DFT results

According to r2SCAN+rVV10, the reaction AsH3(g) + Cl* → AsH2* + HCl(g) (exchange with a surface group; the two bonds swap partners) at a surface Si atom on Cl/Si(111) (1.15 nm² cell) (remark: not checked against measurements) has a barrier height ΔE‡ referenced to the adsorbed reactant state of 2.45 eV, a transition-state energy relative to the separated reactants of 2.30 eV, a reverse barrier height measured from the adsorbed product state of 2.13 eV and an overall activation energy (maximum energy increase from any state to any later state, including desorption) of 2.45 eV.
According to rev-vdW-DF2//r2SCAN+rVV10, the etch step (*O)3SiF + HF(g) + H2O(g) → (*O)2SiF2 + *OH + H2O(g) (HF breaking the Si-O back bond, with H2O as the proton's relay) on (101) surface of α-cristobalite SiO$_{2}$ with 4.9 fluorine atoms per square nanometer (1.63 nm² cell) (remark: r2SCAN+rVV10 missed its lab check on barriers; a lower path may exist) has a ΔE‡ relative to the adsorbed reactants of 0.92 eV, a transition-state energy relative to the separated reactants of 0.08 eV and an activation energy of the reverse reaction starting from the adsorbed products of 0.47 eV.